Calculated properties

| Formula | Symmetry | Case | Method | Remark | Result |
|---|---|---|---|---|---|
| baddeleyite-type HfO2 | - | K interstitial, lowest-energy state along the hop path | DFT (PBEsol) | a rival form or path lies close; not checked against measurements | relaxation volume ΔV_rel of the +1 charge state, Fermi energy at the valence band edge 14.5 Å^3; defect relaxation volume in charge state +1 at EF = E_CBM 16.0 Å^3 |
| Ru-Al compound Ru2Al3 | I4/mmm, no. 139 | Cu incorporated on the Al sublattice, Al site, Wyckoff 4e | r2SCAN meta-GGA | - | Ω_rel (supercell size: 245 sites) -2.3 Å^3; shortest defect–Al distance 2.53 angstrom; off-center displacement of the Cu defect atom 0.18 angstrom; Bader charge of the Cu defect atom -0.53 e |